NiPd [R-3m] by DFT-PBE -> N(E_F) 1.650 states/eV per atom, average band velocity magnitude at E_F 2.855 10⁵ m/s, spin polarisation near the Fermi level -82.63 %, maximum local spin moment 0.859 μ_B
In2LiRh [Fm-3m] by rSCAN -> density of states within about 0.2 eV of the Fermi energy 0.351 states/eV per atom, average band velocity magnitude at E_F 9.524 10⁵ m/s
Nb4S3Se3Te2 [P3m1] by optB88-vdW (remark: doubtful) -> density of states within about 0.4 eV of the Fermi energy 0.770 states/eV per atom
AlMn2Zn [P4/mmm] by DFT-PBEsol -> total magnetic moment per atom 1.26 Bohr magnetons per atom
Al2LiRh [Fm-3m] by DFT-PBE -> density of states within about 0.2 eV of the Fermi energy 0.377 states/eV per atom, average band velocity magnitude at E_F 8.133 10⁵ m/s
Li8O6V [R-3] by DFT-PBE (remark: doubtful) -> spin polarisation near the Fermi level 99.66 %
InN6Sc5 [P2/m], -1% axial strain in the [010] direction by DFT (r2SCAN) -> cell volume per atom 11.5 Å^3/atom
hafnium titanate [I41/a] by DFT-PBEsol -> ΔE relative to P-4m2 -101.8 meV atom⁻¹
BiLi6P [P-6m2], -0.75% biaxial strain parallel to (0001) by SCAN -> computed band gap 0.39 eV
LuRe6Sn6 [P6/mmm] by DFT-PBE -> density of states within about 0.4 eV of the Fermi energy 0.796 states/eV per atom
TaRhCo2 [P4/mmm] by DFT-PBE (remark: without LO-TO splitting) -> highest optical phonon frequency at Γ 246 cm-1
SiSn [Pm-3m] by GFN1-xTB (tight binding) -> ΔE relative to Cm -8.55 meV atom⁻¹
Pb3STe2 [I4/mmm], +2.4% uniaxial strain along [001] by PET-MAD-S 1.6 (machine-learned potential) -> strain energy 5.209 meV atom⁻¹, axial stress under uniaxial loading (tensile positive) 2.026 GPa
HfVN2 [P4/mmm], no spin by DFT-PBE (remark: doubtful: it includes the strain energy of another functional's geometry) -> ΔE with respect to the FM-initialized state 43.70 meV per V atom
AlAs5Ga7P3 [Cm], -0.8% biaxial strain parallel to (001) by DFT-PBEsol -> cell volume per atom 21.5 Å^3/atom
Ge2Si4W3 [Cm] by DFT-PBEsol -> cell volume per atom 13.9 Å^3/atom